DFT results

r²SCAN+rVV10 predicts that tetragonal InBi (P4/nmm) has a mean energy of a set of vacancies of 1.07 eV.

r²SCAN predicts that Fe3Co (P4/mmm) has a mean energy of a set of vacancies of 2.07 eV.

r²SCAN predicts that tetragonal Ta2Si (I4/mcm) has a mean energy of a set of vacancies of 2.79 eV.

r²SCAN predicts that Ni2Os (Immm) has a mean energy of a set of vacancies of 1.60 eV.

r²SCAN gives tetragonal CaFe4Al8 (I4/mmm) a mean energy of a set of vacancies of 1.87 eV.

r²SCAN gives orthorhombic Zr2TiN (Immm) a mean energy of a set of vacancies of 2.85 eV.

r²SCAN predicts that MgNiAl4 (Cmcm) has a mean energy of a set of vacancies of 0.97 eV.

r²SCAN gives orthorhombic Y2GaSi (Amm2) a mean energy of a set of vacancies of 2.29 eV.

r²SCAN gives orthorhombic V4Pd5 (Immm) a mean energy of a set of vacancies of 1.54 eV.

r²SCAN gives tetragonal NiIr3Si2 (P-4m2) a mean energy of a set of vacancies of 2.28 eV.

r²SCAN predicts that tetragonal LaGaAl3 (I4mm) has a mean energy of a set of vacancies of 0.71 eV.

r²SCAN gives ScCoSi (Pnma) a mean energy of a set of vacancies of 2.43 eV.